Simulation summary

LDA+U run on tetragonal Bi2Ag2O2SSe (P4mm, #99) finished: theoretical electronic band gap = 0.28 eV
HSE run on tetragonal B4PAsSb2 (I-42m, #121), (001)-plane biaxial strain: -1.5% finished: theoretical electronic band gap = 1.19 eV
HSE run on orthorhombic CaBa3SbTe2Cl (Immm, #71) finished: theoretical electronic band gap = 1.23 eV
HSE run on ZnTl2SnP4 (I-42m) finished: theoretical electronic band gap = 0.57 eV
TM run on tetragonal Nb-Au compound NbAu4 (I4/m, #87) finished: theoretical electronic band gap = 0.00 eV
DD-r2SCANH run on tetragonal AgLiB2Te4 (I-4, #82) finished: theoretical electronic band gap = 2.25 eV
GGA-PBEsol run on Zr4Ag3In (P4/mmm) finished: theoretical electronic band gap = 0.00 eV
HSE run on tetragonal Mg-Li-Ni compound Mg2LiNi (P4/mmm, #123) finished: theoretical electronic band gap = 0.00 eV